Simulation summary

PBEsol predicts that a thin (100)-oriented layer of ordered AlP0.6As0.4 (about 8 Å thick ({110} on the underlying cubic axes), with N for the outermost As) has an ionization potential of 5.2 eV.
WC predicts that an ordered Ge0.5Si0.5O2(100) slab [Cmmm, orthorhombic] (12.3 Å film) has an ionization potential of 8.0 eV.
LDA gives the point defect Si_{As} (site 3 of 3) in a sheet of ordered GeAs0.5P0.5 (11.1% Si) (remark: doubtful) an ionization potential of 5.5 eV.
r²SCAN predicts that an ordered GeSe0.5Te0.5(010) slab [Cm, monoclinic] (12.1 Å film) has an ionization potential of 5.0 eV.